Calculated properties

- NbMo$_{2}$CN$_{2}$ (space group P$\bar{6}$m2, #187), (11$\bar{2}$0) in-plane biaxial strain of +1%: PBE D(E) averaged from about 0.2 eV below to about 0.2 eV above E$_{F}$ 0.303 states/eV per atom
- Cu2AuCl3 (space group P-3m1): WC (remark: doubtful) D(E) averaged from about 0.2 eV below to about 0.2 eV above E$_{F}$ 0.202 states/eV per atom
- Hf$_{4}$TiC$_{2}$N$_{3}$ (space group R3m, #160), [0001] axis strained uniaxially by -0.75%: PBEsol D(E) averaged from about 0.2 eV below to about 0.2 eV above E$_{F}$ 0.247 states/eV per atom, strain energy per atom 0.844 meV/atom, σ (uniaxial, tension positive) -3.202 GPa
- NiCdGa$_{4}$Bi$_{4}$ (space group C222, #21), at 3 gigapascals: vdW-DF-cx D(E) averaged from about 0.2 eV below to about 0.2 eV above E$_{F}$ 0.482 states/eV per atom
- TiTaCo$_{6}$ (space group P4/mmm, #123): r2SCAN D(E) averaged from about 0.2 eV below to about 0.2 eV above E$_{F}$ 0.759 states/eV per atom
- ZrMoSiGe (space group Pmmm, #47), at 6 gigapascals: rev-vdW-DF2 D(E) averaged from about 0.2 eV below to about 0.2 eV above E$_{F}$ 0.553 states/eV per atom, Fermi velocity averaged over the Fermi surface 5.482 10⁵ m/s
- CuAl$_{3}$ (space group I4/mmm, #139), constrained to the AgAl$_{3}$ lattice: PBE D(E) averaged from about 0.2 eV below to about 0.2 eV above E$_{F}$ 0.358 states/eV per atom, Fermi velocity averaged over the Fermi surface 12.81 10⁵ m/s
- LiSi (space group Immm, #71): SCAN D(E) averaged from about 0.2 eV below to about 0.2 eV above E$_{F}$ 0.159 states/eV per atom, Fermi velocity averaged over the Fermi surface 6.786 10⁵ m/s
- Heusler LiAg$_{2}$In (space group Fm$\bar{3}$m, #225), [111] axis strained uniaxially by +1%: SCAN D(E) averaged from about 0.2 eV below to about 0.2 eV above E$_{F}$ 0.268 states/eV per atom, Fermi velocity averaged over the Fermi surface 12.90 10⁵ m/s
- Sn3Ge5 (space group Cm), +6.75% shear strain between [010] and [100]: RPBE D(E) averaged from about 0.2 eV below to about 0.2 eV above E$_{F}$ 0.149 states/eV per atom, strain energy per atom 10.13 meV/atom, shearing stress 1.558 GPa
- hexagonal MnSb, (0001) in-plane biaxial strain of +1%: PBE D(E) averaged from about 0.2 eV below to about 0.2 eV above E$_{F}$ 0.585 states/eV per atom, spin polarisation near the Fermi level -2.36 %, largest atomic spin magnetic moment 3.280 Bohr magnetons, strain energy per atom 1.102 meV/atom, average in-plane stress (σ$_{xx}$ + σ$_{yy}$)/2 (tensile > 0) 1.124 GPa [observed: unstrained MnSb (NiAs type, P63/mmc): ordered moment 3.3 μB (powder, for Mn, 293 K, magnetic form factor extrapolated to zero scattering vector, neutron diffraction)]
- Cr$_{2}$WMoN$_{4}$ (space group Pmm2, #25), (001) biaxial strain, ε$_{∥}$ = +1.5%, ε$_{⊥}$ = 0: PBE D(E) averaged from about 0.2 eV below to about 0.2 eV above E$_{F}$ 0.549 states/eV per atom, spin polarisation near the Fermi level 38.07 %, largest atomic spin magnetic moment 1.629 Bohr magnetons
- RhCuAl$_{2}$ (space group Fm$\bar{3}$m, #225), under +2.25% shear between [001] and [110]: PBE D(E) averaged from about 0.2 eV below to about 0.2 eV above E$_{F}$ 0.361 states/eV per atom, Fermi velocity averaged over the Fermi surface 8.346 10⁵ m/s, strain energy per atom 1.851 meV/atom
- In3B2P3Sb2 (space group R3m), at 4 GPa: revPBE D(E) averaged from about 0.2 eV below to about 0.2 eV above E$_{F}$ 0.254 states/eV per atom
- LuAg$_{2}$RuO$_{4}$ (space group C2/m, #12): r2SCAN D(E) averaged from about 0.2 eV below to about 0.2 eV above E$_{F}$ 0.248 states/eV per atom, spin polarisation near the Fermi level -99.69 %, largest atomic spin magnetic moment 0.826 Bohr magnetons
- CeYCo$_{4}$Si$_{4}$ (space group C2/m, #12), (001) in-plane biaxial strain of +2%: PBE (remark: doubtful) D(E) averaged from about 0.2 eV below to about 0.2 eV above E$_{F}$ 0.766 states/eV per atom
- hexagonal WN (space group P$\bar{6}$m2, #187), (0001) in-plane biaxial strain of +3%: r2SCAN D(E) averaged from about 0.2 eV below to about 0.2 eV above E$_{F}$ 0.494 states/eV per atom, Fermi velocity averaged over the Fermi surface 7.063 10⁵ m/s, strain energy per atom 35.82 meV/atom, average in-plane stress (σ$_{xx}$ + σ$_{yy}$)/2 (tensile > 0) 18.72 GPa
- TaW4CN4 (space group P-6m2), +3% biaxial strain in the (0001) plane, other dimensions held: PBE (remark: doubtful: the k-mesh, or the interpolation on it, may be too coarse) D(E) averaged from about 0.2 eV below to about 0.2 eV above E$_{F}$ 0.427 states/eV per atom
- Hf$_{2}$Nb$_{2}$VC$_{5}$ (space group R3m, #160): PBE D(E) averaged from about 0.2 eV below to about 0.2 eV above E$_{F}$ 0.343 states/eV per atom
- CoPd$_{3}$ (space group P4/mmm, #123): rSCAN D(E) averaged from about 0.2 eV below to about 0.2 eV above E$_{F}$ 0.808 states/eV per atom, Fermi velocity averaged over the Fermi surface 3.574 10⁵ m/s, spin polarisation near the Fermi level -63.31 %, largest atomic spin magnetic moment 2.273 Bohr magnetons [observed: CoPd3 (phase not stated): ordered moment 2 μB (for Co, neutron diffraction)]
- ZrTiH$_{2}$ (space group Pmmm, #47), [010] axis strained uniaxially by +2%: r2SCAN D(E) averaged from about 0.2 eV below to about 0.2 eV above E$_{F}$ 0.476 states/eV per atom, Fermi velocity averaged over the Fermi surface 3.264 10⁵ m/s
- NbCo$_{2}$Ru (space group P4/mmm, #123): PBEsol D(E) averaged from about 0.2 eV below to about 0.2 eV above E$_{F}$ 1.033 states/eV per atom, Fermi velocity averaged over the Fermi surface 3.310 10⁵ m/s, G$_{Hill}$ 136.2 GPa, Young's modulus E in the Hill approximation 350.3 GPa, elastic stiffness coefficient c$_{11}$ 388.8 GPa, elastic stiffness coefficient c$_{12}$ 240.4 GPa
- WReO6 (space group P4/mmm), +3% biaxial strain in the (110) plane: PBE D(E) averaged from about 0.2 eV below to about 0.2 eV above E$_{F}$ 0.187 states/eV per atom, average in-plane stress (σ$_{xx}$ + σ$_{yy}$)/2 (tensile > 0) 11.47 GPa
- CoNiCu (space group Fmm2, #42): WC D(E) averaged from about 0.2 eV below to about 0.2 eV above E$_{F}$ 1.257 states/eV per atom, Fermi velocity averaged over the Fermi surface 2.599 10⁵ m/s, spin polarisation near the Fermi level -71.35 %, largest atomic spin magnetic moment 1.749 Bohr magnetons
- Au$_{4}$In$_{3}$Sn (space group Pmm2, #25), [001] axis strained uniaxially by -1.2%: PBE+D3 D(E) averaged from about 0.2 eV below to about 0.2 eV above E$_{F}$ 0.322 states/eV per atom
- SrScB4C4 (space group P4/m), -3% uniaxial strain along [110], other dimensions held: r2SCAN D(E) averaged from about 0.2 eV below to about 0.2 eV above E$_{F}$ 0.097 states/eV per atom
- L12 Ni3Ge (space group Pm-3m): PW91 (remark: doubtful) D(E) averaged from about 0.2 eV below to about 0.2 eV above E$_{F}$ 0.474 states/eV per atom
- NiHI (space group P6$_{3}$/mmc, #194), +1.5% [0001] uniaxial strain, lateral dimensions fixed: PBE (remark: doubtful) D(E) averaged from about 0.2 eV below to about 0.2 eV above E$_{F}$ 0.489 states/eV per atom
- ZrVN2 (space group R-3m): LDA D(E) averaged from about 0.2 eV below to about 0.2 eV above E$_{F}$ 0.504 states/eV per atom, Fermi velocity averaged over the Fermi surface 4.282 10⁵ m/s
- Ir$_{2}$PtNiSi$_{4}$ (space group Pm, #6), +2.4% [100] uniaxial strain, lateral dimensions fixed: PBE D(E) averaged from about 0.2 eV below to about 0.2 eV above E$_{F}$ 0.272 states/eV per atom, strain energy per atom 8.846 meV/atom, σ (uniaxial, tension positive) 8.028 GPa
- K$_{2}$CuGaCl$_{6}$ (space group Fm$\bar{3}$m, #225): PBE+D4 (remark: doubtful) D(E) averaged from about 0.2 eV below to about 0.2 eV above E$_{F}$ 0.099 states/eV per atom
- Hf$_{3}$ZrN$_{4}$ (space group C2/m, #12), (010) in-plane biaxial strain of -1%: PBE D(E) averaged from about 0.2 eV below to about 0.2 eV above E$_{F}$ 0.317 states/eV per atom, strain energy per atom 3.958 meV/atom, average in-plane stress (σ$_{xx}$ + σ$_{yy}$)/2 (tensile > 0) -5.251 GPa